Calculations on INT3 of HF2⁻ attack on the Sn-O bond of the Sn(OH)3-OSn(OH)3 cluster model of SnO2 in aqueous solution (6 further explicit waters, etchant at 1 mol/L, a path on which the metal first binds the new group; at this point: with the bond whole and a new group other than water on the metal) with B3LYP-D4/C-PCM yield a Sn–O distance to the leaving group of 2.326 Å.

With B3LYP-D4/C-PCM, we obtain for the intermediate in the aqueous cleavage of the Sn-O bond of Sn(OH)3-OZn(OH)(H2O)2 (a cluster model of an oxide of In, Ga, Zn or Sn, such as IGZO or ITO) by HF (3 further explicit waters, etchant at 1 mol/L, a path on which the metal first binds the new group; at this point: with the bond whole and a new group other than water on the metal) a Sn–O distance to the leaving group of 2.124 Å, a Sn–F bond distance (new bond) of 2.047 Å and an angle between the newly formed bond and the leaving-group bond of 87 °.

With B3LYP-D4/C-PCM, we obtain for the second transition state in the aqueous cleavage of the Sn-O bond of SnF3-OSi(OH)3 (a cluster model of a silicate of Sn) by HF with H3O⁺ (3 further explicit waters, etchant at 1 mol/L, its parts already together, a path on which the metal first binds the new group; at this point: H transfer) a Sn–O distance to the leaving group of 2.109 Å and an imaginary frequency magnitude of 545 cm^-1.